Q: What does one-shot HSE06 on r2SCAN+rVV10 orbitals and geometries give for an unsupported 6-cation-layer HfO₂ (100) slab cleaved from the monoclinic P21/c phase (3 H₂O(ads) per side per cell, cell area 27 Å²) (remark: this method missed its lab check; some molecules are loosely bound and turn easily; sensitive to the arrangement of H; the k-mesh can miss a band edge)?
A: The ionization energy from the bulk VBM at the surface with the higher vacuum level is 8.47 eV and the IE from the bulk valence band edge (lower-E_vac face) is 7.24 eV.

Task: estimate the r2SCAN+rVV10 result for a slab model of the orthorhombic Pbcn ZrO₂ (110) surface (free-standing, 3 cation layers) (hkl relative to a 5.0 Å × 5.6 Å × 5.2 Å cell, unpassivated) (remark: not checked against measurements; the Pbcn crystal isn't quite a minimum; it may have no barrier to the lower form; only metastable; the k-mesh can miss a band edge).
Answer: ionisation potential averaged over the two faces 6.33 eV, electron affinity χ (two-surface average) 2.12 eV and calculated band gap (counting any surface states) 4.22 eV

Task: estimate the one-shot HSE06 on r2SCAN+rVV10 orbitals and geometries result for a freestanding anatase (I41/amd) TiO₂ (101) slab with 4 cation layers (nothing adsorbed on either face) (remark: this method missed its lab check; the k-mesh can miss a band edge).
Answer: ionization energy (IE) from the bulk VBM to the mean vacuum level of the two faces 8.44 eV

Q: What does r2SCAN+rVV10 give for an unsupported 5-cation-layer Hf₀.₅Zr₀.₅O₂ (111) slab cleaved from the monoclinic P21/c phase (alternating planes of hafnium and zirconium, 1 by 2 cell, pristine surfaces) (remark: the same calculation in HSE06 missed its lab check; the k-mesh can miss a band edge)?
A: The ionization energy (IE) from the bulk VBM to the mean vacuum level of the two faces is 7.28 eV.

Task: estimate the r2SCAN+rVV10 result for a freestanding ZrO₂ membrane with (101) faces and 6 cation layers, derived from the tetragonal P42/nmc polymorph (indexed on a 3.6 × 3.6 × 5.2 Å cell, bare, doped with 1 La for Zr and 1 interstitial H per 45 Å² cell, dopants in the second cation layer) (remark: not checked against measurements; the k-mesh can miss a band edge).
Answer: dopant-side surface ionization potential 7.02 eV, ionization energy (IE) on the side opposite the dopants 7.01 eV, χ (dopant-side surface) 2.95 eV, depth of the conduction band minimum below the vacuum level of the far face 2.94 eV and calculated band gap (counting any surface states) 4.07 eV